Simulation summary

Task: estimate the HSE06 result for the (110) Ga3AlP4 surface (P-43m) (Ga2P2 termination above GaAlP2, from the bulk band edges).
Answer: electron affinity 3.62 eV

Task: estimate the HSE06 result for the (001) surface of Fe2O2(TeO3) (P21/c) (ending in O over O and Fe, from the bulk band edges).
Answer: electron affinity 4.44 eV

Task: estimate the HSE06 result for the (114) EuBi2O4Br surface (P4/mmm) (BiO2 termination above EuBr, from the bulk band edges).
Answer: electron affinity 3.83 eV

Task: estimate the HSE06 result for the (11-1) fergusonite LuNbO4 surface (O termination above Lu, from the bulk band edges).
Answer: electron affinity 1.54 eV

Task: estimate the r²SCAN+U result for the (110) Ni2Ge3O8 surface (C2/m) (O termination above O and Ni, from the bulk band edges).
Answer: electron affinity 4.45 eV

Task: estimate the HSE06 result for the (010) Sr2Ga2O5 surface (Pbca) (Sr termination above half a plane of Sr and O, from the bulk band edges).
Answer: electron affinity -0.76 eV

Task: estimate the HSE06 result for the (001) BaCaSn surface (Pnma) (Ba termination above Sn, from the bulk band edges).
Answer: electron affinity 1.87 eV

Task: estimate the r2SCAN result for the (110) surface of Ca2CuO3 (Immm) (ending in O over Ca2CuO2, from the bulk band edges).
Answer: electron affinity 4.06 eV

Task: estimate the HSE06 result for the (01-12) ZnCoF6 surface (R-3) (F termination above 2 F, from the bulk band edges).
Answer: electron affinity 7.73 eV

Q: What does HSE06 give for the (201) SrGe2F6 surface (C2/m) (F termination above GeF2, from the bulk band edges)?
A: The electron affinity is 2.02 eV.

In experiments on Si (cubic, Fd-3m), the electron affinity is 4.05 eV.
Task: estimate the HSE06 result for the (110) type-I clathrate Si surface (Pm-3n) (2 Si termination above 2 Si, Si and Si, from the bulk band edges).
Answer: electron affinity 3.55 eV

Q: What does HSE06 give for the (110) surface of Ba2TbNbO6 (I4/m) (ending in O over 2 Ba, from the bulk band edges) (remark: 4f levels left out)?
A: The electron affinity is 0.23 eV.